1. α-cristobalite SiO2(101) with 4.9 single silanols per nm², band of the rock of CH2 bonded to C and N (mixed with the rock of CH3 bonded to C; the 2nd highest in wavenumber of 3 such; one mode per cell) at the reacting site after the step O-H* + Hf(NEt2)4 → O-Hf(NEt2)3* + HNEt2, 1.6 nm² cell: DFT (PBEsol) (remark: such values missed their lab check in r2SCAN+rVV10; the product may have lower forms) harmonic wavenumber 1101 cm-1